[WC] Cd3Se2Te [P3m1]: ΔHf = -0.5 eV atom⁻¹
[DFT-PBEsol] MgCd2HgSe4 [Amm2, #38] (remark: without LO-TO splitting): highest Γ-point phonon frequency = 274 cm-1
[DFT-PBEsol] Ta2WIr [Fm-3m, #225]: K0 = 280 GPa
[DFT-PBEsol] YIn2S3 [P-3m1] (remark: without LO-TO splitting): highest Γ-point phonon frequency = 253 cm-1
[LAK] LaPdIrGe2 [I-4m2, #119]: ΔHf = -0.8 eV atom⁻¹
[DFT-HSE06] ordered FeSi0.25Ge0.75 [Im-3m, #229]: ΔHf = 0.5 eV atom⁻¹
[DFT-r2SCAN] ZrSi2 [Cmcm], at 12 GPa: density of states within about 0.2 eV of the Fermi energy = 0.178 states/eV per atom
[DFT-PBEsol] TaSiGe [P3212, #153]: volume per atom = 15 Å3/atom
[DFT-r2SCAN] Ga2AlP2As [Imm2], +2% biaxial strain in the (010) plane: lowest optical phonon frequency at Γ (imaginary shown as negative) = 101.0 cm-1, direction-averaged lattice contribution to the thermal conductivity at room temperature = 35.76 W/(m K), κl,avg (300 K, no isotope scattering) = 36.54 W/(m K)
[RPA@r2SCAN] Ti2BC [Amm2, #38] (remark: doubtful: the cell and its end members may not have kept one structure): E_mix (ref. TiB and TiC, both Cmcm) = 148.2 meV per atom
[DFT-r2SCAN] Al4P3Bi [R3m]: mass per unit volume = 3.700 g cm⁻³, average nearest-neighbour interatomic distance = 2.410 Å, a-axis lattice constant = 4.008 Å, cell length c = 39.67 Å, average distance from the Bi site to its 4 nearest neighbors = 2.640 Å
[DFT-r2SCAN] Fe3Rh [Pm-3m] (remark: not the ground state): density of states within about 0.2 eV of the Fermi energy = 0.956 states/eV per atom, average Fermi velocity = 2.990 10⁵ m/s, spin polarization near EF = -66.51 %, maximum site-projected spin moment = 3.147 μ_B
[DFT-PBEsol] BaZn2O3 [Immm, #71]: K0 = 128 GPa
[DFT-r2SCAN] AlSiCN [P3m1], -2.4% biaxial strain in the (0001) plane (remark: without LO-TO splitting): highest Γ-point phonon frequency = 856 cm-1
[DFT-r2SCAN] SrCuGe [P63/mmc, #194], ε_biax = +1.6% in the (11-20) plane, all other strains zero: lowest optical phonon frequency at Γ (imaginary shown as negative) = 64.25 cm-1
[DFT-HSE06] Mg3AlB8 [P6/mmm]: K0 = 165 GPa
[DFT-PBEsol] BaZnAlSi2 [I-4m2]: K0 = 67 GPa
[PET-OMat-S (machine-learned potential)] Hf2Mn3Ga [R-3m, #166], biaxial ε∥ = +0.5%, (0001) plane (remark: without LO-TO splitting): highest Γ-point phonon frequency = 335 cm-1
[MACE-MPA-0+D3(BJ) (machine-learned potential)] AcZn2VN4 [I-42m, #121] (remark: without LO-TO splitting): highest Γ-point phonon frequency = 769 cm-1
[DFT (LDA)] KNa3N4Cl2 [Cm, #8]: density of states within about 0.4 eV of the Fermi energy = 0.397 states/eV per atom, E_mix (ref. K2N2Cl and Na2N2Cl, both C2/m) = 11.05 meV per atom
[PET-OMAD-S (machine-learned potential)] AgHfZn4 [P6/mmm, #191]: K0 = 104 GPa
[DFT-HSE06] CsCl-type LiPd [Pm-3m], +3% biaxial strain in the (111) plane: lowest optical phonon frequency at Γ (imaginary shown as negative) = 320.6 cm-1
[r2SCAN+D3(BJ)] ordered CrS1.5Se0.5 [P3m1, #156] (remark: without LO-TO splitting): highest Γ-point phonon frequency = 513 cm-1
[optB88-vdW] CuAlSeS [Pm]: E_mix (ref. CuAlSe2 and CuAlS2, both P42/m) = 1.286 meV per atom
[AM05] MnCoPtAu [Pmmm, #47] (remark: not the ground state; doubtful: the run may have ended in a false, metastable or unconverged electronic or spin state): magnetic moment = 0.4 μ_B/atom
[DFT-PBEsol] ordered CuTe0.5S0.5 [Cmc21, #36], using the Ag2TeS cell parameters (remark: doubtful: a control may not isolate what it is meant to, or may not be quite as described; without LO-TO splitting): highest Γ-point phonon frequency = 298 cm-1
[DFT-PBEsol] PtPd2 [P-3m1, #164]: volume per atom = 15 Å3/atom
[rVV10] AlBrI2 [P-1, #2]: volume per atom = 38 Å3/atom
[RPA@r2SCAN] rock-salt CaO [Fm-3m]: ΔHf = -3.2 eV atom⁻¹; vs expt.: formation enthalpy -634.92 kJ/mol (lime, 298.15 K)
[DFT-r2SCAN] La2ZrScGe2 [Immm, #71] (remark: without LO-TO splitting): highest Γ-point phonon frequency = 234 cm-1
[DFT-HSE06] MnCo2Sn3 [Cmmm, #65], ε_biax = +2% in the (100) plane, all other strains zero (remark: doubtful: it relaxed to a cell whose proportions differ from the given one's by over 8%): density of states within about 0.2 eV of the Fermi energy = 0.272 states/eV per atom, spin polarization near EF = 28.38 %, maximum site-projected spin moment = 4.087 μ_B, E(ε) − E(0) = 7.422 meV per atom, average in-plane stress (tensile positive) = 2.919 GPa
[PET-OMat-S (machine-learned potential)] BaLuCu2Ge2 [P-3m1]: single-crystal elastic constant C44 = 30.04 GPa, Hill-averaged Poisson ratio = 0.249, polycrystalline P-wave velocity = 3.937 km s⁻¹, aggregate shear-wave velocity VS = 2.277 km s⁻¹, Debye characteristic temperature from elastic data = 269.1 K